Computed values

Crystal, Symmetry, Case, Functional, Remark, E_surf [J m⁻²]
Y₃PSb₂, "I4/mmm, No. 139", "(1 0 0) surface plane, thickness t = 4.2 Å", PET-OMAD-S (machine-learned potential), -, 1.02
Zr₆CuTe₂, "P-62m, No. 189", "(10-10) surface plane, thickness t = 6.6 Å", r²SCAN, -, 1.34
ScCr₂Te₄, "C2/m, No. 12", "(0 1 0) surface plane, thickness t = 9.9 Å", HSE06, doubtful: it includes the strain energy of another functional's geometry, 0.52
Co₂Cu₅, "R-3m, No. 166", "(11-20) surface plane, thickness t = 6.2 Å", MACE-MPA-0 (machine-learned potential), -, 1.78
Ag2SiS3, Cmc21, "(100) surface, 5.7 Å film", r²SCAN, -, 0.21
Ti₃VC₃, "Cmcm, No. 63", "(0 0 1) surface plane, thickness t = 4.3 Å", r²SCAN, -, 1.85
Ti₂TaAl₉, "C2/m, No. 12", "(1 0 0) surface plane, thickness t = 13.7 Å", EAM (force field), -, 0.87
Hf3CoGe2, Pnma, "(001) surface, 5.1 Å film", r²SCAN, -, 1.86